NiSi(010) (clean surface, Pnma indexing, b = shortest axis), C atom (bonded to 2 H, N and C; one of 2 alike) of intact adsorbed HNEt2, adsorbed at a surface density of 0.89 × 10¹⁴ per cm²
functional: r²SCAN on r²SCAN+rVV10 geometries
remark: the thin slab distorts; the surface is metastable, as it has a lower form
atoms-in-molecules (AIM) charge on C in the ground state: 0.27 e
final-state Bader charge of C, including the core-hole charge: -0.81 e
adsorbate's uptake of Bader electrons in response to core ionisation (overstates the charge transfer): 0.34
peak-to-peak variation of the initial-state carbon 1s shift among like atoms: 0.11 eV